{"formula": "MoIr", "sg": "P4/mmm", "xc": "HSE06 hybrid DFT", "mean density of states in a window of roughly ±0.2 eV centred on EF [states/eV per atom]": 0.359, "mean Fermi velocity ⟨vF⟩ [10⁵ m/s]": 9.725}